Calculated properties

hybrid DFT (HSE06) gives neutral V_O (site 2 of 3) in a sheet of diarsenic trioxide (As2O3) (supercell size: 20 atoms) a CBM depth below vacuum of 2.1 eV.

LC-ωPBE+SOC predicts that As substituting for Sb (site 3 of 7) in In2Ga5Sb7 (Cm) (1 in 21) has a computed largest E_g near the Fermi energy of 4.598 eV and a computed energy separation between the highest filled and lowest empty states of 4.598 eV.

DFT (r2SCAN) predicts that Cd1 Li8 N4 Zn1 (P2/m, no. 10) has a directionally averaged hole effective mass (harmonic mean) of 1.222 mₑ and a median optical transition energy of 4.681 eV.

TM predicts that the (001) surface of Cs2Hg3Ge2S8 (P-1) (8.5 Å film) has an ionization potential of 5.8 eV.

PET-OMAD-S (machine-learned potential) gives neutral Au_Sb in Au1 Pd2 Sb1 Sn1 (P3m1, no. 156) (30-atom supercell, elemental reference states) a formation enthalpy of 0.7 eV.

HSEsol gives the (100) surface of Sr5S4Se (C2/m) (6.1 Å film) an ionization potential of 4.0 eV.

DFT-PBEsol gives Ir1 Ti1 Zn2 (P2_1/m, no. 11) a ΔE_f of -0.4 eV atom⁻¹.

r²SCAN+rVV10 predicts that neutral V_Mo (site 2 of 2) in Mo2 Nb1 Se2 Te4 (P3m1, no. 156) (supercell size: 36 atoms) has a mean outward displacement of first-shell atoms from the defect site of -0.064 angstrom and a greatest distance moved by any host atom of 0.091 angstrom.